DFT results

Cu (space group Fm-3m, #225), Al-C pair (Al on Cu's site and interstitial C), 108-site cell, d_pair = 4.04 Å, 1 host neighbor in common, CN(C–Cu) = 6 by r²SCAN → d_min(C-Cu) 1.90 angstrom